Simulation summary

Formula  Space group  Case  Functional  Result
tetragonal MoPb15O16  #107  -  r²SCAN  formation energy from the elements -1.2 eV atom⁻¹
Rb3CrSe4  Pnma  (011) surface  r2SCAN+rVV10  E_vac − EF 4.1 eV
orthorhombic HfCdBa2O5  #46  -  r²SCAN  ρ_calc 7.12 g/cm³; decomposition energy ΔEd (compound minus competing phases) 58 meV per atom; cohesion energy 5.74 eV atom⁻¹
tetragonal Ta8CsSi2Te8  #89  -  r2SCAN+rVV10  Wulff-averaged surface energy 0.24 J/m^2; area fraction of the dominant facet family in the Wulff shape 62 %; flatness of the Wulff polyhedron 1; Wulff shape elongation 7.44; Wulff crystal sphericity 0.64; 5 nm particle formation energy -0.583 eV atom⁻¹